Calculated properties

DFT-r2SCAN run on amorphous InGaZnO4 (a-InGaZnO4), O atom (bonded to 2 Ga and 1 Zn; 3.10 Å from the defect) at interstitial H (charge -1; as a hydroxyl; nearest metals Ga at 2.5 Å, Ga at 2.7 Å, In at 2.8 Å, Ga at 3.2 Å and Zn at 3.2 Å) (remark: not checked against measurements; a learned potential made the glass; it may ionize in a larger cell; metals trap two of the electrons, and in HSE06 such forms are almost never as stable as charge +1; includes a lasting rearrangement of the glass; without the cell's charged background, about 0.2 eV higher per unit of positive charge; with the core hole its sign may differ) finished: initial-state ΔBE(O 1s) vs. the O mean in the defect-free film = 0.26 eV, O 1s binding energy shift without final-state effects, relative to the same atom in the absence of the defect = -0.05 eV